{"formula": "Li₂CoSnS₄", "sg": "Pc", "case": "nickel atom occupying a lithium lattice site (site 2 of 2), 1 in every 8 substituted", "xc": "DFT-PBEsol", "remark": "doubtful: the moment doesn't fit the electron count, so bands are partly filled on this k-mesh", "calculated electronic gap between occupied and empty levels [eV]": 0.000}
{"formula": "In₂GaAs₃", "sg": "P2₁", "case": "neutral gallium-on-indium antisite (site 1 of 2), simulation box of 24 atoms", "xc": "DFT-r2SCAN", "calculated electronic gap between occupied and empty levels [eV]": 0.153}
{"formula": "Ga₈P₇As", "sg": "R3", "case": "neutral gallium monovacancy (site 4 of 4), simulation box of 32 atoms", "xc": "DFT-r2SCAN", "calculated electronic gap between occupied and empty levels [eV]": 0.000}
{"formula": "Si₄GeSn₃", "sg": "Amm2", "case": "neutral silicon monovacancy (site 1 of 3), simulation box of 32 atoms", "xc": "DFT (LDA)", "calculated electronic gap between occupied and empty levels [eV]": 0.000}
{"formula": "Cd₃Hg₂Se₄Te", "sg": "P1", "case": "copper atom occupying a mercury lattice site (next to 2 Se and 2 Te), 1 in every 6 substituted", "xc": "DFT-PBEsol", "calculated electronic gap between occupied and empty levels [eV]": 0.000}
{"formula": "Mg₃MnN₃", "sg": "Cmcm", "case": "neutral nitrogen monovacancy (5-fold site), simulation box of 28 atoms", "xc": "BEEF-vdW", "calculated electronic gap between occupied and empty levels [eV]": 0.000}
{"formula": "SnGeO₂", "sg": "P4/nmm", "case": "neutral tin self-interstitial, simulation box of 32 atoms", "xc": "DFT-HSE06", "calculated electronic gap between occupied and empty levels [eV]": 0.000}
{"formula": "SnSi₇Ge₈", "sg": "Pmm2", "case": "neutral silicon monovacancy (site 1 of 5), simulation box of 32 atoms", "xc": "DFT-HSE06", "calculated electronic gap between occupied and empty levels [eV]": 0.000, "total magnetization of the cell [μ_B]": 0.000, "maximum local spin moment [μ_B]": 0.000}